Calculated properties

PBE gives orthorhombic ZrNiGe<sub>2</sub> (space group Pmn2<sub>1</sub>) (under biaxial strain of +1% in the (001) plane) a density of states within about 0.2 eV of the Fermi energy of 0.432 states/eV per atom, a ΔE vs. the undeformed cell of 1.823 meV atom⁻¹ and a mean in-plane stress σ<sub>∥</sub> (positive = tensile) of 1.868 GPa.
PBE0 gives tetragonal PbSrHf<sub>2</sub>O<sub>6</sub> (space group I-42m) a calculated bandgap energy of 5.3 eV.
r²SCAN+D3(BJ)-ATM predicts that triclinic Hf<sub>2</sub>ZrSn<sub>3</sub>N<sub>8</sub> (space group P1) (remark: doubtful) has a directionally averaged hole effective mass (harmonic mean) of 2.826 mₑ.
PBE gives tetragonal NaLiLa<sub>2</sub>Se<sub>4</sub> (space group P4/mmm) a Hill-averaged shear modulus G<sub>H</sub> of 26.65 GPa, a Hill-averaged Young's modulus of 67.90 GPa, a C<sub>11</sub> of 94.95 GPa, a C<sub>12</sub> of 23.15 GPa and a C<sub>13</sub> of 17.77 GPa.
LDA predicts that triclinic MgCdHg<sub>3</sub>ZnTe<sub>6</sub> (space group P1) (uniaxial [010] strain of +3.6%) has a cell volume per atom of 32 Å3/atom.
PBE0@PBE predicts that rhombohedral Cd<sub>2</sub>SeTe (space group R3m) (+3% (0001) biaxial strain, out-of-plane dimension fixed) has a calculated bandgap energy of 1.5 eV.
PBE gives RbNaHI (space group P4mm) a static dielectric constant ε<sub>0</sub> of 8.
PBEsol predicts that Ti4MoN5 (space group C2/m) (-3% biaxial strain in the (001) plane) has a lattice parameter a of 9.627 angstrom, a lattice constant b of 2.879 angstrom, a c of 7.497 angstrom, a mass density of 6.569 g/cm³, an average nearest-neighbor distance of 2.054 angstrom and a distance from titanium to the closest atom in its first coordination shell of 2.033 angstrom.
PBE gives Ni3In2S2 (space group R-3m) a cell volume per atom of 17 Å3/atom.
HSE06@PBE predicts that a sheet of SnGeS2 (+1.5% uniaxial strain in its plane, at right angles to a shortest lattice vector) has an ionization energy of 5.1 eV.
PBEsol gives orthorhombic InAl<sub>3</sub>Sb<sub>2</sub>As<sub>2</sub> (space group Amm2) an incompressibility of 58 GPa.
MACE-MPA-0 (machine-learned potential) gives FeCo3 (space group Pm-3m) a cell volume per atom of 11 Å3/atom.
LAK gives orthorhombic Ga<sub>2</sub>AlInSb<sub>4</sub> (space group Pmm2) (uniaxial [010] strain of +4.5%) (remark: doubtful: the gap is so narrow that the bands may be crossed or inverted) a calculated minimum vertical band gap of 0.192 eV.
revPBE gives tetragonal Ba<sub>2</sub>AlTaO<sub>6</sub> (space group P4/mmm) a cell volume per atom of 13 Å3/atom.
PBEsol predicts that Zn2SnGeO6 (space group R3) (-0.8% biaxial strain in the (10-10) plane) has a cell volume per atom of 10 Å3/atom.
PET-MAD-S 1.6 (machine-learned potential) gives cubic TiPdSn (space group F-43m) (keeping the HfPdSn lattice) an incompressibility of 89 GPa.